DFT results

Within r²SCAN, Mn2ZnC in P63/mmc is found to have a volume of 11 Å³/atom. Within r2SCAN+rVV10, CuAg2Br3 in #156 is found to have a volume of 26 Å³/atom. Within r²SCAN, Rb4KCu3F12 in I4/mmm is found to have a volume of 15 Å³/atom. ZnAgPtBa2 in #11 was studied in r²SCAN, where its volume equals 30 Å³/atom.